Calculated properties

| Crystal | Space group | Theory | Remark | Bulk modulus [GPa] |
|---|---|---|---|---|
| TaNiCuZn | No. 216 | PET-OMat-S (machine-learned potential) | - | 168 |
| GaAl3As2BiSb | Cm | PBEsol | - | 57 |
| TaSi5C6 | No. 156 | PET-OMAD-S (machine-learned potential) | doubtful: the cell is unstable against strain in DFT | 209 |
| TaNbCN | No. 164 | HSE06 | - | 322 |